Task: estimate the a collision-limit estimate on PBE0-D3(BJ) result for the gas-phase reaction [GaMe2(NMe2)]2 → 2 GaMe2(NMe2) (remark: not checked against measurements).
Answer: log10 of an upper bound on the high-pressure rate constant in s⁻¹ (200 °C) 0.8, log10 of an upper bound on the high-pressure rate constant in s⁻¹ (300 °C) 4.1 and log10 of an upper bound on the high-pressure rate constant in s⁻¹ (400 °C) 6.4

Task: estimate the r2SCAN+rVV10 with HSE06 band edges result for a substitutional F impurity at the S site in triclinic Ge4Se3S (P-1) (an ordered alloy) (remark: this method missed its lab check on levels).
Answer: zero phonon line (electron capture at charge 0) 0.74 eV, relaxation energy (electron capture at charge 0) 0.19 eV, mean phonon energy (electron capture at charge 0) 19 meV, lower bound on the Huang Rhys factor (electron capture at charge 0) 9.7, classical barrier to nonradiative capture (electron capture at charge 0) 0.40 eV and emission width at 300 K (electron capture at charge 0) 0.24 eV

Q: What does r2SCAN-D4//ωB97X-D3(BJ) give for the gas-phase dissociative ionization e⁻ + MoMeF4 → MoF4 + CH3⁺ + 2 e⁻ (remark: not checked against measurements)?
A: The thermochemical threshold energy at 0 K is 12.09 eV.

Task: estimate the r2SCAN with semicore states result for an O atom (bonded to 3 In and 2 Zn at 2.06 to 2.54 Å) in amorphous In-Zn oxide (In:Zn = 1:2) (defect-free, quenched sample 2) (remark: such values missed their lab check; a learned potential made the glass).
Answer: quadrupole coupling C_Q of ¹⁷O -1.39 MHz

Q: What does DFT-r2SCAN give for a substitutional Sn impurity at the Ga site in gallium nitride (GaN) (charge +1)?
A: The distance from Sn to N (the 3 nearest N) is 2.04 Å, the stretching force constant between Sn and N (the 3 nearest N) is 12.8 eV/Å², the distance from Sn to N (the 4th nearest N) is 2.06 Å and the stretching force constant between Sn and N (the 4th nearest N) is 11.9 eV/Å².

Q: What does scalar-relativistic CCSD(T) give for the isolated neutral B–Re diatomic system (lowest electronic state found, classical scattering by the repulsive part of the potential, by centre-of-mass energy) (remark: not checked against measurements)?
A: The momentum-transfer cross section (at 100 eV) is 2.53 Å², the momentum-transfer cross section (at 300 eV) is 1.48 Å², the momentum-transfer cross section (at 1000 eV) is 0.716 Å² and the momentum-transfer cross section (at 3000 eV) is 0.327 Å².

Q: What does r2SCAN ΔSCF on r2SCAN+rVV10 geometries give for an O atom (in GaHO; bonded to H and Ga) of the adsorbed product of the step (O)2GaEt* + H2O → (O)2Ga(OH)* + C2H6 (earlier: GaEt3 binds at O-H and loses Et as C2H6, then the grafted group loses Et as C2H6 to another O-H) on β-phase Ga2O3 (010) facet with a hydroxyl layer of 5.8 terminally bound and 5.8 bridge-bonded OH per nm² (coverage 0.73 per nm²) (remark: not checked against measurements; the product may have lower forms)?
A: The core-level O 1s binding-energy shift (relative to O bonded to 2 H in gaseous H2O) is -3.77 eV, the initial-state part of the O 1s shift (relative to O bonded to 2 H in gaseous H2O) is -1.14 eV and the final-state (screening) part of the O 1s shift (relative to O bonded to 2 H in gaseous H2O) is -2.63 eV.

Task: estimate the rev-vdW-DF2 result for cyclo-[C(C(C)(CH3))CCC(C)CHCH] on Ru(0001).
Answer: net Bader charge on the adsorbate -1.30 e, work function change on adsorption (one adsorbate per 1.59 nm²) -0.54 eV and highest harmonic wavenumber of the adsorbate 3097 cm-1